compound, symmetry, functional, heat of formation [eV/atom]
monoclinic ordered CuInSe1.5S0.5, "C2, #5", r2SCAN, -0.58
orthorhombic AgEr2O4, "Cmce, #64", r2SCAN, -2.86